Simulation summary

Compound & Symmetry & Case & Theory & Remark & Specific surface energy [J/m²] \\
\hline
Sr6PbFe4O10Br4Cl2 (113) & P-4m2, #115 & - & r2SCAN+U & - & 0.69 \\
CsBiSc2O6 & R-3 & (0001) surface & r2SCAN & may be polar & 0.73 \\
Pb2ScSbO6 (02-21) & R3, #146 & - & r2SCAN & - & 1.09 \\
CaPb2SnTe4 (01-18) & R-3m, #166 & - & r2SCAN & - & 0.25 \\
MgGa6Al5Nb3O24 & Cm & (20-1) surface & r2SCAN & may be polar & 1.29 \\
ThMg4As4 (10-17) & R-3m, #166 & - & r2SCAN+rVV10 & - & 0.73 \\
Cs4Te3S3 (101) & P21, #4 & - & r2SCAN+rVV10 & - & 0.26 \\
Ca2MgZn4ON4 (101) & P21/m, #11 & - & r2SCAN & - & 0.94 \\
Cs4HgCdSn2 (112) & P42/m, #84 & - & r2SCAN+rVV10 & may be polar & 0.36 \\
Re3C (11-23) & R-3c, #167 & - & r2SCAN & - & 2.35 \\
Sc2SiBSe (11-22) & P-6m2, #187 & - & r2SCAN & - & 1.36 \\
Cu2HgTiSe4 (001) & P-42m, #111 & - & r2SCAN & - & 0.49 \\